Calculated properties

PBE0-D3(BJ)//ωB97X-D3(BJ) gives the gas-phase dissociative ionization e⁻ + SiH2(vinyl) → SiH2⁺ + C2H3 + 2 e⁻ (remark: not checked against measurements) a thermochemical reaction threshold ΔE(0 K) of 12.28 eV. PBE0-D3(BJ) gives the gas-phase reaction SiF3(NHEt) → SiHF3 + HN=CHMe (remark: not checked against measurements) a ΔH‡ (298 K), one step of 295.3 kJ/mol and a one-step entropy change on activation at 298 K and 1 bar of -11 J/(mol K). HSE06 (relaxed in HSE06) predicts that Cl on O's site in amorphous In-Zn oxide (In:Zn = 2:1) (at an O site originally bonded to In at 2.10 Å, In at 2.18 Å, In at 2.26 Å, In at 2.26 Å, Fermi level at the conduction band minimum, against ½Cl2 and ½O2) (remark: a learned potential made the glass; not checked against measurements; one site in one model; the ion has left its site, so it's more like an interstitial near a neutral vacancy) has a ΔE_f (charge -1) of 2.73 eV. LAK + Boltzmann transport with a constant relaxation time predicts that Bi2Te3-type In2Te3 (R-3m) (r2SCAN structure) (remark: the same calculation in r2SCAN missed its lab check on Hall coefficients for a constant mean free path; without dispersion, so weakly bound layers or chains may lie too far apart; so anisotropic that a polycrystal's value can lie far from the mean) has an ordinary Hall coefficient R_0 at 295 K in a weak field parallel to a (negative for electron-like carriers) of -74.1 ×10⁻¹⁰ m³/C, an initial slope dρ_H/dB of the ordinary Hall resistivity at 295 K for B ∥ c (negative if electron-like) of -88.4 ×10⁻¹⁰ m³/C and a low-field ordinary Hall constant at 295 K, averaged over field directions (positive if hole-like) of -78.9 ×10⁻¹⁰ m³/C. r2SCAN+rVV10 gives polar orthorhombic (Pca21) Hf0.5Zr0.5O2 with La on 6.25% of the cation sites and Ta on 6.25% of the cation sites (stress-free, one quasi-random Hf14Zr14La2Ta2O64 cell, single domain, axis 1 the long one and 3 along the polarization as counted from fluorite) an e33^clamped-ion of 0.64 C m⁻², an ion-relaxation contribution to e33 of -2.36 C m⁻² and an unrelaxed-ion elastic constant C33 of 430 GPa. transition-state theory on rev-vdW-DF2//r2SCAN+rVV10 gives tricarbonyl(2,3-dimethylbutadiene)ruthenium adsorbed on a full inhibitor layer of acetic acid (bound by AcOH + OH* → C2H3O2* + H2O; 3.4 per nm²) on amorphous SiO2 with 4.1 OH per 100 Å² of surface (1.45 nm² cell, gas at 10 Pa) (remark: not checked against measurements; one patch of a glass that a learned potential made; the slab has a lower form; with estimated vibrations) a log10 of the fractional coverage of physisorbed or chemisorbed intact molecules in equilibrium with the gas at 250 °C, not counting reactions of -9.2. optB88-vdW//r2SCAN+rVV10 predicts that the reaction O-[C4H12NSi]* + MoO2Cl2 → O-MoOCl2(O[C4H12NSi])* at a full inhibitor layer of bis(dimethylamino)dimethylsilane (bound by SiMe2(NMe2)2 + H* → SiC4H12N* + C2H7N; 2.0 per nm²) on β-Si3N4(0001) surface with OH and NH densities of 6.0 and 6.0 nm⁻², respectively (1.50 nm² cell) (remark: not checked against measurements; from a constrained structure, not a true saddle; the slab has a lower form) has an energy of the transition state with respect to the separated reactants of 1.72 eV and a transition-state energy relative to the adsorbed state of 2.38 eV. r²SCAN predicts that monoclinic ZrO2 (P21/c) alloyed with Ge at 6.25% of the metal sites (clamped to the polar phase's (001) plane at +2% biaxial strain, in its own lowest orientation, one quasi-random Zr30Ge2O64 cell) (remark: not checked against measurements) has an average clamped static dielectric constant of 20.1, an out-of-plane static dielectric constant at constant strain, long and twofold axes lying in the film plane of 22.3, a tr(ε_∞)/3 of 4.80, a minimum principal static dielectric constant (clamped, constant strain) of 17.2, a middle eigenvalue of the static dielectric tensor at fixed strain of 20.7 and a highest principal static relative permittivity at constant strain of 22.4. r²SCAN predicts that Si-terminated C54 TiSi2(010) under a thin melt-quenched TiN layer (layer of 44 atoms per nm², mean of 2 samples, cut with its top layer 0.72 Å above the next (Ti) layer, 163 Å² surface cell, with a the shortest axis and c the longest) (remark: not checked against measurements; a learned potential made the layer; the bare face reconstructs in this cell; so thin a layer can crystallize, which makes the result depend on the cell) has a k∥-conserving fraction of electron reflection of 0.33 and a share of reflected electrons that change band of 0.52. transition-state theory on optB88-vdW//r2SCAN+rVV10 gives the reaction [C5H7O2]* + Ru(tmm)(CO)3 → [C5H7O2]Ru(tmm)(CO)2* + CO (Ru(tmm)(CO)3 = tricarbonyl(trimethylenemethane)ruthenium) at a full inhibitor layer of acetylacetone (enol) (bound by Hacac → C5H7O2* + H*; 2.6 per nm²) on bare TiSi2 (C54) (001) (1.57 nm² cell, gas at 10 Pa) (remark: not checked against measurements; a higher saddle may lie on the way; from a constrained structure, not a true saddle; the slab has a lower form; with estimated vibrations) a log10(r_net / s⁻¹) per site at 150 °C, competing reactions neglected of -26.3, a log10(r_net / s⁻¹) per site at 250 °C, competing reactions neglected of -21.7 and a log10(r_net / s⁻¹) per site at 350 °C, competing reactions neglected of -18.6. BEEF-vdW on rescaled rev-vdW-DF2 geometries gives B migration toward the Al/Sc-terminated (111) face of Al3Sc from just beneath it (1.1 B atoms/nm², from its most stable site 2.15 to 4.3 Å deep to that up to 2.15 Å deep) (remark: not checked against measurements; a host atom moved far off its site) an E_a (overall, without ZPE) of 1.38 eV. r2SCAN+rVV10 gives polar orthorhombic (Pca21) ZrO2 with Sc on 3.12% of the cation sites and F on 1.56% of the anion sites (stress-free, one quasi-random Zr31ScO63F cell) (remark: not checked against measurements) a lattice parameter a of 5.269 Å, a b lattice parameter of 5.059 Å and a unit-cell parameter c of 5.085 Å. r2SCAN+rVV10 predicts that the etch step (*Ge)2(*GeH)SiH + HCl(g) → (*Ge)(*GeH)SiHCl + *GeH (HCl breaking the Si-Ge back bond; Ge in place of three of the site's Si neighbours) on Si(100)-(2×1):H with one H on each dimer atom (1.18 nm² cell) (remark: this method missed its lab check on barriers; a lower path may exist; other bonds change too) has an intrinsic barrier from the adsorbed state of 1.35 eV, an E_TS − E_separated reactants of 1.18 eV and a maximum energy climb along the reaction path, from any state to a later one of 1.35 eV. PBEsol gives a freestanding 1.2 nm thick membrane with (110) surface orientation, made of cubic intermetallic CoAl (Pm-3m) (6 atomic layers, with 8.9 O atoms/nm² adsorbed in an ordered layer on the top face, 300 K, current along [001], by projection on atomic spheres) a G_ads/G_total (ballistic, adsorbed O) of 3.6 %, a relative contribution of atomic layer 1 from the top (aluminum and cobalt) to the ballistic conductance of 26.5 %, a relative contribution of atomic layer 2 from the top (aluminum and cobalt) to the ballistic conductance of 17.4 %, a relative contribution of atomic layer 3 from the top (aluminum and cobalt) to the ballistic conductance of 9.3 %, a relative contribution of atomic layer 4 from the top (aluminum and cobalt) to the ballistic conductance of 9.0 % and a relative contribution of atomic layer 5 from the top (aluminum and cobalt) to the ballistic conductance of 12.0 %. optB88-vdW//rev-vdW-DF2 gives WOI2 adsorbed on the W(110) surface (remark: the same calculation in rev-vdW-DF2 missed its lab check; some starts fell apart, so it may be short-lived) an E_ad (negative = bound) of -6.01 eV and a ΔE_form (ref. W(s), HI(g), H2O(g), H2(g)) of -4.82 eV. HSE06 predicts that molybdenum-site arsenic in 2H-MoSe2 (remark: this method missed its lab check on levels) has a zero-phonon line energy E_ZPL for capture of an electron by the defect with charge 0 of 0.82 eV, a lattice relaxation energy for electron capture by the 0 charge state of 0.02 eV, a photoluminescence peak energy for radiative recombination of a conduction-band electron with the defect in charge state 0 of 0.80 eV and an emission linewidth at 300 K for electron capture by the 0 charge state of 0.08 eV.